First-principles data

Within HSE06@PBE, Ga3AlAs4 (Cm) is found to have a computed E<sub>gap</sub> of 1.06 eV. In the lab, Ga0.75Al0.25As (alloy, F-43m) shows a band gap of 1.81 eV (film, 300 K, direct, reflectivity).

Within r²SCAN, a neutral Si vacancy (next to 1 Ge and 3 Sn) in trigonal ordered Si<sub>0.5</sub>Ge<sub>0.375</sub>Sn<sub>0.125</sub> (P3m1, #156) (32-atom cell, from the pure elements) is found to have a ΔE<sub>f</sub> of 1.21 eV.

Within PBE, the (001) surface of Mg2Zn (C2/c) (10.0 Å film) is found to have a mean density of states in a window of roughly ±0.2 eV centred on E<sub>F</sub> of 0.346 states/eV per atom.

Within PBE, a neutral Ge vacancy in alpha-cristobalite GeO2 (P41212) (24-atom cell) is found to have a net magnetic moment of the simulation cell (spin only) of 4 μB and a maximum local spin moment of 0.596 μB.

Substitutional Mo on the Nb site in A15 Nb<sub>3</sub>Ge (1 in 24) was studied in r²SCAN, where its unit-cell parameter a equals 5.136 Å, its avg. dopant–NN distance (14 neighbors) equals 2.965 Å and its relative change in volume per atom equals -0.630 %.

Within r²SCAN+D4, paraelectric CsH<sub>2</sub>PO<sub>4</sub> is found to have a computed E<sub>gap</sub> of 6.08 eV.

The (100) face of orthorhombic ZrNiGe<sub>2</sub> (Pmn2<sub>1</sub>, #31) (3.9 Å film) was studied in SevenNet-0 (machine-learned potential), where its E<sub>surf</sub> equals 1.07 J/m².

Within PBEsol, the (100) surface of KGaF4 (I-4m2) (14.9 Å film) (remark: doubtful: the pseudopotential, basis or grid may have caused an error) is found to have a mean nearest-neighbour distance of 1.968 Å and a shortest interatomic distance d<sub>min</sub> of 1.830 Å.

A free-standing 2D crystal of epsilon-InSe (3 layers) was studied in PBE+D3(BJ), where its hole effective mass (harmonic mean over directions) equals 1.547 mₑ.

Substitutional vanadium on the Mn site in orthorhombic LiCoMnO<sub>4</sub> (Imma, #74) (1 in 4) was studied in PBE, where its unit-cell parameter a equals 5.779 Å, its b equals 5.777 Å, its c-axis length equals 7.970 Å, its avg. dopant–NN distance (6 neighbors) equals 1.942 Å and its relative change in volume per atom equals 0.323 %.

Within r²SCAN+D3(BJ), monoclinic Na<sub>8</sub>TiSn<sub>3</sub>O<sub>12</sub> (C2, #5) (remark: doubtful: it includes the strain energy of another functional's geometry) is found to have a formation energy of -2.16 eV atom⁻¹.

Within PET-OMAD-S (machine-learned potential), the (0001) surface of hcp Pd (P63/mmc) (6.8 Å film) is found to have an E<sub>surf</sub> of 1.46 J/m². Experimentally, Pd (fcc, Fm-3m) has a mean surface energy of 2.1 J/m².

Within GLLB-SC, Ga2AlP3 (P3m1) is found to have a computed smallest direct gap of 3.155 eV.

chalcopyrite LiInTe2 (I-42d) was studied in PBEsol, where its unit-cell parameter a equals 6.415 Å and its c-axis length equals 12.60 Å. In experiments on it, a = 6.419, c = 12.486 Å (tetragonal).

A neutral Sr vacancy in tetragonal ordered SrZr<sub>0.5</sub>Ti<sub>0.5</sub>O<sub>3</sub> (I4/m, #87) (40-atom cell) was studied in PBE (remark: doubtful), where its net magnetic moment of the simulation cell (spin only) equals 0.469 μB and its maximum local spin moment equals 0.031 μB.

fluorite-type NiSi<sub>2</sub> was studied in PBEsol, where its formation energy equals -0.45 eV atom⁻¹. Experiment gives it a formation enthalpy of -20.85 kcal/mol, or -0.3014 eV/atom (298 K).

Within rSCAN, the (001) surface of θ-CuGa2 (P4/mmm) (5.8 Å film) is found to have a work function Φ of 4.60 eV.

Within GFN1-xTB (tight binding), substitutional As on the Si site (next to 1 C) in monoclinic CSi<sub>2</sub> (C2/m, #12) (12.5% As) (remark: doubtful: this method may have relaxed the cell to another structure than the given one) is found to have a mean density of states in a window of roughly ±0.4 eV centred on E<sub>F</sub> of 0.212 states/eV per atom.

monoclinic Sb<sub>3</sub>GaSeS<sub>3</sub>Te<sub>2</sub> (Cm, #8) was studied in r²SCAN+D3(BJ), where its atomic volume equals 26.8 Å^3/atom.

trigonal TiSiC<sub>2</sub> (P3m1, #156) was studied in PBE, where its computed largest gap near E<sub>F</sub> equals 1.135 eV and its computed HOMO-LUMO gap equals 1.135 eV.

Substitutional Mn on the Cu site in chalcopyrite CuGaSe<sub>2</sub> (I-42d, #122) (under -1.6% of biaxial strain in the (001) plane, 1 in 8) was studied in PBEsol, where its unit-cell parameter a equals 5.486 Å, its c-axis length equals 11.47 Å, its avg. dopant–NN distance (4 neighbors) equals 2.423 Å and its relative change in volume per atom equals 0.968 %.

A free-standing 2D crystal of Hf<sub>3</sub>Se<sub>4</sub>STe was studied in PBE0@PBE, where its ionization energy equals 6.10 eV.

Within PBE, a neutral Ti vacancy (next to 6 N) in Ti3CN2 (P-3m1) (24-atom cell) is found to have a mean density of states in a window of roughly ±0.4 eV centred on E<sub>F</sub> of 0.253 states/eV per atom.

Within rev-vdW-DF2, a free-standing 2D crystal of monoclinic ordered Mo<sub>0.5</sub>W<sub>0.5</sub>Te<sub>2</sub> (C2/m, #12) (2 layers) is found to have a mean nearest-neighbour distance of 2.731 Å, a thickness d from the bottommost to the topmost atom of 10.67 Å and an average spacing between neighboring layers of 7.034 Å.

A neutral Se vacancy in a sheet of GaSe (36-atom cell, Ga-rich) was studied in PBE, where its ΔE<sub>f</sub> equals 1.54 eV.

A neutral N interstitial in tetragonal PdGa<sub>5</sub> (I4/mcm, #140) (24-atom cell) was studied in RPBE (remark: doubtful), where its mean density of states in a window of roughly ±0.4 eV centred on E<sub>F</sub> equals 0.260 states/eV per atom.

The (001) face of B20 MnGe (7.0 Å film) was studied in LDA (remark: doubtful: it includes the strain energy of another functional's geometry), where its E<sub>surf</sub> equals 1.89 J/m².

Within PBEsol, substitutional Ga on the Si site (next to 2 C) in tetragonal Si<sub>3</sub>C (P-4m2, #115) (under +1.2% of biaxial strain in the (001) plane, 1 in 24) is found to have a substitution energy E<sub>sub</sub> of 0.30 eV.

monoclinic NiAgAl<sub>2</sub> (C2/m, #12) was studied in PET-OMat-S (machine-learned potential) (remark: without LO-TO splitting), where its maximum zone-center phonon frequency (no LO-TO splitting) equals 319 cm-1.

rhombohedral Sc<sub>2</sub>Se<sub>2</sub>Te (R-3m, #166) was studied in rev-vdW-DF2 (remark: doubtful: it includes the strain energy of another functional's geometry), where its formation energy equals -1.50 eV atom⁻¹.

L12 AgAu<sub>3</sub> was studied in RPBE, where its formation energy equals -0.05 eV atom⁻¹.

Within r²SCAN+D3(BJ), β-LiAl is found to have a mean density of states in a window of roughly ±0.2 eV centred on E<sub>F</sub> of 0.135 states/eV per atom.